At the PET-OMat-S (machine-learned potential) level, a V_K⁰ center (14-fold site) in tetragonal AuK5O2Pt in #123 (36-atom cell, from the pure elements) shows a formation energy E_f of 0.8 eV. According to PBEsol, a V_Te⁰ center (site 4 of 4) in orthorhombic Pb6Se3Sn2Te5 in #38 (32-atom cell, from the pure elements) has a formation energy E_f of 1.9 eV. According to PET-OMat-S (machine-learned potential), a V_Cr⁰ center (next to 2 Cr and 10 Ni) in orthorhombic Cr3Ni5 in #65 (32-atom cell, Ni-rich) has a formation energy E_f of 1.5 eV. According to PBEsol, a Fe_Ti⁰ center (13-fold site) in tetragonal AlFe2Ti3 in #123 (24-atom cell, from the pure elements) has a formation energy E_f of 0.7 eV.